Simulation summary

HSE06 hybrid DFT gives Va(O) in ferroelectric orthorhombic hafnium dioxide (charge -1, spin 1/2, on the O site with 4 Hf at a mean 2.18 Å, about C1 symmetry, nucleus: O with 3 Hf at 2.02 to 2.17 Å, 5.5 Å from the atom with the most spin) (remark: the electron may be partly the host's own) a ¹⁷O HFC principal value Aii (lowest in magnitude) of -6.43 MHz, an intermediate-magnitude principal value of the ¹⁷O hyperfine tensor of -6.48 MHz, a largest-magnitude principal value of the ¹⁷O hyperfine tensor of -8.97 MHz and a core spin-polarisation contribution to A_iso(¹⁷O) of 0.49 MHz. LAK on r2SCAN geometries gives a Ga atom (bonded to 4 O; 3.39 Å from the defect) at interstitial H (charge -1; as H on metal; nearest metals In at 1.7 Å, In at 3.1 Å, In at 3.2 Å, Ga at 3.4 Å and Ga at 3.5 Å) in amorphous In-Ga-Zn oxide (In:Ga:Zn = 2:2:1) (remark: such values missed their lab check; a learned potential made the glass; usually not the lowest form at this charge; includes a lasting rearrangement of the glass; the sign means little, as η is near 1) a nuclear quadrupole coupling constant C_Q of ⁷¹Ga of 18.2 MHz. optB88-vdW//rev-vdW-DF2 gives the (310) surface of CuAl (C2/m) (outer planes as cut: Cu/Al/Cu/Al at depths of 0.0/0.2/0.6/0.9 Å, axes: 12.1 × 4.1 × 6.9 Å) (remark: not checked against measurements) a specific surface energy (at mid-range chemical potentials) of 1.58 J m-2. LAK with a full core hole on r2SCAN geometries gives a hydroxyl's O at interstitial H (charge +1) in InGaZnO₄ (amorphous) (remark: such values missed their lab check; a learned potential made the glass; some sites aren't minima in HSE06; some sites include a lasting rearrangement of the glass) a shift of the onset of the O K-edge absorption (relative to the same atom without the defect, mean over the 8 sites where it's bonded to 1 In, 1 Ga and 1 Zn) of 1.99 eV, an O K-edge XAS onset shift vs. the same atom without the defect (mean of the 4 sites with 1 In and 1 Zn nearest neighbors) of 1.41 eV, an O K-edge XAS onset shift vs. the same atom without the defect (mean of the 11 sites with 1 In and 2 Zn nearest neighbors) of 2.03 eV, a site-averaged oxygen K-edge X-ray absorption centroid shift (61 sites, each referenced to the same atom without the defect) of 0.90 eV, an O K-edge absorption centroid shift relative to the same atom without the defect, minimum over 61 sites of 0.37 eV and a defect-induced shift of the O K-edge XAS centroid for the same atom (highest of 61 sites) of 1.49 eV. HSE06 ΔSCF on r2SCAN+rVV10 geometries predicts that a surface Al atom (bonded to 3 N, and to C of the adsorbate; 0.1 Å below the adsorbate-free surface's top heavy atom) beside the adsorbed product of the step SiMe3(NMe2) → SiMe3* + NMe2* on clean AlN(101̄0) (coverage 1.08 per nm²) (remark: its lab check passed, but had no case like this; the product may have lower forms) has an Al 2p3/2 chemical shift referenced to the substrate's own Al 2p3/2 line of 0.71 eV. r2SCAN+rVV10 predicts that one Xe atom in a-SiC:H with 42 at.% H (modeled as Si₄₀C₄₄H₆₀) (at one cell's bottleneck, in a ring of 10 Si and 10 C atoms, centred 1.31 Å from the nearest atom of the undisturbed glass, closest contact Xe to H 2.27 Å) (remark: the glass is a bond-switching model) has a hop distance over the barrier of 4.8 Å, a maximum host-atom displacement between the endpoints of the migration step of 2.9 Å, a single-jump Ea from the less stable side (coarser settings) of 2.14 eV and an Em of that single hop from its lower-energy site (coarser settings) of 2.77 eV. DFT (PBEsol) predicts that the band of the Si-O stretch of O bonded to Ru and Si (mixed with the motion of the slab's own bonds; one mode per cell) at the reacting site after the step O-H* + RuCp2 → O-Ru(C5H5)* + CpH on low-cristobalite SiO₂(101) (single-silanol coverage: 4.9 nm⁻²) (1.6 nm² cell) (remark: the product may have lower forms) has an average length of the stretching bonds of 1.605 Å. HSE06 hybrid DFT predicts that NiScSi₃ (Cmmm, #65) (r2SCAN structure, axes c < a < b) has a Sharvin conductance per unit area through the (001) plane of 0.467 ×10¹⁵ S/m², a Sharvin conductance per unit area through the (100) plane of 0.489 ×10¹⁵ S/m², a Sharvin conductance per unit area through the (010) plane of 0.221 ×10¹⁵ S/m², a Sharvin conductance per unit area through the (110) plane of 0.482 ×10¹⁵ S/m², a Sharvin conductance per unit area through the (101) plane of 0.445 ×10¹⁵ S/m² and a Sharvin conductance per unit area through the (011) plane of 0.460 ×10¹⁵ S/m².